Compound  Space group  Functional  Cell volume per atom [Å³/atom]
TiAuB  P-3m1, No. 164  mBEEF  12.8